Simulation summary

According to r2SCAN, ordered Sn$_{0.25}$Si$_{0.75}$O$_{2}$ [Cmmm] has an atomic volume of 8.8 A^3/atom.
According to PBEsol, CrFe$_{2}$ScN [P4/mmm] (remark: doubtful: the cell isn't fully relaxed) has an atomic volume of 11.0 A^3/atom.
At the revTPSS level, LaRu$_{2}$SiP [I4mm] shows an atomic volume of 17.0 A^3/atom.
According to PBEsol, Zr2PdSb3 [P-4m2] has an atomic volume of 21.8 A^3/atom.
At the HSE06 level, LiSi$_{2}$P$_{3}$ [Imm2] shows an atomic volume of 18.9 A^3/atom.
According to r2SCAN, MgGaAlO$_{4}$ [R3m] has an atomic volume of 10.1 A^3/atom.
At the PBEsol level, LuMoN3 [Cmcm] shows an atomic volume of 12.7 A^3/atom.
According to BLYP, Sr2CaZn3 [P4/mmm] has an atomic volume of 28.4 A^3/atom.
At the PBEsol level, GaAl$_{4}$P$_{2}$As$_{3}$ [I$\bar{4}$m2] (ε_[110] = +1.5%, uniaxial) shows an atomic volume of 21.9 A^3/atom.
According to SCAN, NaGeP [P3m1] has an atomic volume of 21.6 A^3/atom.
At the r2SCAN level, SrIrNiP$_{2}$ [I$\bar{4}$m2] shows an atomic volume of 17.9 A^3/atom.
According to PBEsol, ordered Ta$_{0.5}$Nb$_{1.5}$Au$_{3}$ [Amm2] has an atomic volume of 17.0 A^3/atom.
According to HSE06, ScAgCuSi [F$\bar{4}$3m] has an atomic volume of 15.8 A^3/atom.
At the PBEsol level, WGe5C6 [C222] (at 3 GPa) shows an atomic volume of 12.1 A^3/atom.
According to r²SCAN+SOC, WPt5 [P-62m] (at 4.5 GPa) has an atomic volume of 15.0 A^3/atom.
At the HSE06 level, Sn$_{5}$SSe$_{3}$Te [I4mm] shows an atomic volume of 28.3 A^3/atom.